According to r²SCAN, a Ga atom (bonded to 4 O at 1.79 to 1.91 Å) (the higher in coupling of 2 such) in amorphous multicomponent oxide with In, Ga and Zn cations in a mole ratio of 1:2:1 (defect-free, quenched sample 4) (remark: such values missed their lab check; a learned potential made the glass; the sign means little, as η is near 1) has a quadrupole coupling C_Q of ⁷¹Ga of 15.2 MHz and a field-gradient asymmetry η of 0.93.

At the CCSD(T)//PBE0-D3(BJ) level, the gas-phase reaction TaI5 + SiH4 → TaHI4 + SiH3I (remark: not checked against measurements) shows an activation enthalpy at 298 K (one step, from separated reactants) of 67.5 kJ/mol.

At the r²SCAN-D4//ωB97X-D3(BJ) level, O atom loss from gaseous GaO2 to form GaO (remark: not checked against measurements) shows a bond dissociation energy at 0 K of 3.36 eV.

At the RPBE//rev-vdW-DF2 level, CH3C(CH2)NC(CH3)NCCH2 on Ni-terminated δ-Ni2Si(100), axes b < a < c (remark: the same calculation in rev-vdW-DF2 missed its lab check on binding energies) shows a harmonic free energy of adsorption at 10 Pa (200 °C) of 0.28 eV, a harmonic free energy of adsorption at 10 Pa (300 °C) of 0.64 eV and a harmonic free energy of adsorption at 10 Pa (400 °C) of 0.99 eV.

According to r²SCAN+rVV10, SiMe3(OMe) adsorbed on W(110), with half a layer of O in threefold hollows (2×1) (coverage 0.88 per nm², intact) (remark: at best metastable, as a reacted form is lower in r2SCAN+rVV10) has a shortest bond from adsorbate O to surface W of 2.48 Å, a largest change in Si-O bond length on adsorption of 0.073 Å, a largest change in C-O bond length on adsorption of 0.033 Å and a largest change in Si-C bond length on adsorption of -0.018 Å.

According to r²SCAN-D4//PBE0-D3(BJ), the gas-phase reaction MoO2Et2 → MoO2HEt + C2H4 (remark: not checked against measurements) has a reaction enthalpy at 298 K of 131.8 kJ/mol.

At the r²SCAN level, a Zn atom (bonded to 4 O; 3.82 Å from the defect) (the lower in shift of 2 such) at an O vacancy holding two H (charge 0; as two H on metals; the missing O was bonded to 2 In, 1 Ga and 1 Zn; nearest metals Ga at 1.7 Å, Zn at 2.0 Å, In at 2.2 Å, In at 2.6 Å and Zn at 3.3 Å) in amorphous InGaZnO4 generated with a cooling rate of 3 K/ps (remark: not checked against measurements; a learned potential made the glass; with the core hole its sign may differ) shows an initial-state Zn 1s binding-energy shift (relative to its element's mean in the defect-free film) of 0.31 eV and an initial-state Zn 1s binding-energy shift (relative to the same atom without the defect) of 0.34 eV.

At the HSE level, interstitial F in Dy2O3 (Ia-3) (remark: a lower state may be missing; this method missed its lab check on levels) shows a zero phonon line (electron capture at charge 0) of 4.96 eV, a relaxation energy (electron capture at charge 0) of 1.21 eV, a mean phonon energy (electron capture at charge 0) of 46 meV, a lower bound on the Huang Rhys factor (electron capture at charge 0) of 26.2, a classical barrier to nonradiative capture (electron capture at charge 0) of 2.92 eV and an emission peak if radiative (electron capture at charge 0) of 3.76 eV.

At the PBEsol on r²SCAN+rVV10 geometries level, a shorted capacitor of wurtzite Al0.75Y0.25N (0001) between Nb-ended NbN(111) electrodes (8 cation planes thick, ordered alloy with zigzag chains of the rarer cation, rock-salt NbN strained to fit the film, abrupt single-domain model) (remark: the same calculation in HSE06 missed its lab check; the electrode is strained by up to 7.4%; an electrode reconstructed) shows an electron barrier (interface that the polarization points away from) of 0.64 eV, an electron barrier (interface that the polarization points toward) of 0.91 eV, a hole barrier (interface that the polarization points away from) of 2.09 eV and a hole barrier (interface that the polarization points toward) of 1.82 eV.

At the HSE06 (partly with r²SCAN force constants) + T-matrix and Boltzmann transport level, substitutional B on the Ge site (B(Ge)) in zinc blende GeSi (F-43m, cubic) (ordered model, charge -1, no free-carrier scattering) (remark: the same calculation in r2SCAN missed its lab check on dopants that give free carriers; the real, disordered material conducts heat much less well) shows a threshold defect concentration (lowering the lattice thermal conductivity at 300 K by 10%) of 1.2e+19 cm⁻³ and a threshold defect concentration (lowering the lattice thermal conductivity at 300 K by 50%) of 1.7e+20 cm⁻³.

At the HSE06 on r²SCAN geometries level, a Zn atom (neighbours O at 1.96, 1.96, 2.02 and 2.06 Å; nearest metal Zn at 2.79 Å; 4.03 Å from the defect) at an O vacancy (charge +1; the missing O was bonded to 2 Ga and 1 Zn; nearest metals Zn at 1.8 Å, Ga at 1.9 Å, Ga at 2.3 Å, Zn at 2.8 Å and Ga at 3.4 Å) in a-GaZnO (Ga:Zn = 1:2) (remark: a learned potential made the glass; it may ionize in a larger cell; this form is never the stable one in HSE06) shows a net s spin on the atom (in its PAW sphere) of 0.005 electrons, a net p spin on the atom (in its PAW sphere) of 0.002 electrons and a net d spin on the atom (in its PAW sphere) of 0.002 electrons.

According to RPA@PBEsol//r²SCAN+rVV10, dimethylaluminium chloride adsorbed on Si(100)-(2×1) terminated by one Cl on each dimer atom (coverage 0.85 per nm², intact) (remark: not checked against measurements; counts from the monomer, though the vapour can be largely dimers; at best metastable, as a reacted form is lower in r2SCAN+rVV10) has an adsorption energy (negative if bound) of -0.30 eV.

At the ωB97M-V/SMD//B3LYP-D4 level, the intermediate in the aqueous cleavage of the Hf-O bond of Hf(OH)3-OY(OH)2(H2O) (a cluster model of doped or mixed HfO2) by F⁻ (3 further explicit waters, etchant at 1 mol/L, a path on which the metal first binds the new group; at this point: with the bond whole and a new group other than water on the metal) shows a Hf-O Wiberg bond order (bond to the leaving group) of 0.47, an intrinsic atomic orbital charge on the central Hf of 1.71 e, an intrinsic atomic orbital charge on the leaving O of -0.84 e and a Hf-F Wiberg bond order (new bond) of 0.59.

At the PBE0-D3(BJ)//ωB97X-D3(BJ) level, gas-phase LaBr2⁺ production via e⁻ + LaBr2(NH2) → LaBr2⁺ + NH2 + 2e⁻ (remark: not checked against measurements) shows a thermochemical threshold energy at 0 K of 10.07 eV.

According to ωB97M-V//ωB97X-D3(BJ), the gas-phase dissociation In(OEt)⁺ → In⁺ + OEt (remark: not checked against measurements; a structure keeps a stray imaginary mode) has a dissociation energy at 0 K of 0.91 eV.

At the rev-vdW-DF2//r²SCAN+rVV10 level, a full inhibitor layer of 2,2,6,6-tetramethyl-3,5-heptanedione (enol) (bound by Hthd + OH* → C11H19O2* + H2O) on a-HfO2 (6.7 OH/nm²) (1.19 nm² cell, 1.7 molecules per nm²) (remark: r2SCAN+rVV10 missed its lab check on layers' densities and losses; one patch of a glass that a learned potential made) shows a mean reaction energy per molecule of -0.65 eV and a reaction energy of putting back the most weakly held molecule of -0.57 eV.

According to PBE0-D3(BJ)//ωB97X-D3(BJ), the gas-phase ion-pair formation e⁻ + IrH(chd) → Ir(chd)⁺ + H⁻ + e⁻ (chd: 1,3-cyclohexadiene) (remark: not checked against measurements) has a thermochemical threshold energy at 0 K of 9.14 eV.

At the RPBE//rev-vdW-DF2 level, Al/Sc-terminated Al3Sc(111) with adsorbed cyclo-C(CH2)CHCHCHCH (remark: the same calculation in rev-vdW-DF2 missed its lab check on binding energies) shows a harmonic free energy of adsorption at 10 Pa (200 °C) of 0.17 eV, a harmonic free energy of adsorption at 10 Pa (300 °C) of 0.45 eV and a harmonic free energy of adsorption at 10 Pa (400 °C) of 0.73 eV.

At the RPBE//r²SCAN+rVV10 level, the reaction Sc* + 3 F* + 3 Sn(acac)2(g) → Sc vacancy + Sc(acac)3(g) + 3 SnF(acac)(g) at a top Sc atom (originally bonded to 5 F) on 5-fold site on the ScF3(100) surface (1.62 nm² cell) (remark: r2SCAN+rVV10 missed its lab check on which materials etch; the vacancy's form may be peculiar to r2SCAN+rVV10) shows an overall reaction energy per atom removed of 2.55 eV.

According to optB88-vdW//rev-vdW-DF2, the reaction Sc(acac)* → Sc* + acac* on Sc/Si-terminated ScSi(010) (axes c < a < b) (acac: acetylacetonate) (remark: this method puts whole depositions too far uphill; the program warned about an electronic state) has a reaction energy (each species adsorbed separately) of 2.21 eV.

According to LAK on r²SCAN geometries, an O atom (bonded to 2 In and 1 Ga; to 2 In, 1 Ga and 1 Zn without the defect; 3.33 Å from the defect) at an O vacancy holding one H (charge -1; as H on metal; the missing O was bonded to 1 In, 1 Ga and 2 Zn; nearest metals Zn at 1.9 Å, Zn at 1.9 Å, In at 2.5 Å, Ga at 2.9 Å and In at 3.4 Å) in amorphous In-Ga-Zn oxide (In:Ga:Zn = 1:1:2) (remark: such values missed their lab check; a learned potential made the glass; it may ionize in a larger cell; metals trap two of the electrons, and in HSE06 such forms are almost never as stable as charge +1; includes a lasting rearrangement of the glass) has a quadrupole coupling C_Q of ¹⁷O of 4.10 MHz.

At the transition-state theory on HSE06-D3(BJ)//r²SCAN+rVV10 level, tetrakis(dimethylamido)molybdenum adsorbed on amorphous MoO3 with 4.1 OH per nm² (a model of molybdenum's native oxide) (1.46 nm² cell) (remark: not checked against measurements; one patch of a glass that a learned potential made) shows a Arrhenius activation energy of molecular desorption (250 °C) of 2.86 eV, a log10 of the rate constant of molecular desorption in s⁻¹ (150 °C) of -14.3, a log10 of the rate constant of molecular desorption in s⁻¹ (250 °C) of -7.8, a log10 of the rate constant of molecular desorption in s⁻¹ (350 °C) of -3.4 and a log10 of the rate constant of molecular desorption in s⁻¹ (450 °C) of -0.2.

According to r²SCAN, titanium-doped ZrO2 in the polar Pca2_1 phase, Ti on 6.25% of cation sites ((111) film at -2% biaxial strain, one quasi-random Zr30Ti2O64 cell, uniform polarization reversal with oxygen crossing the cation planes, through Pbcm) (remark: the same calculation in r2SCAN+rVV10 missed its lab check; real films switch at far lower fields) has an intrinsic coercive field from the path's steepest slope (forward) of 12.9 MV/cm and an intrinsic coercive field from the path's steepest slope (backward) of 12.5 MV/cm.

At the r²SCAN+rVV10 level, the band of the antisymmetric Si-F stretch of F bonded to Si (one mode per cell) on amorphous SiO2 with 4.1 F per nm² (1.5 nm² cell) (remark: such values missed their lab check in r2SCAN+rVV10; one small patch, and a learned potential made the glass) shows a harmonic wavenumber of 1002 cm-1.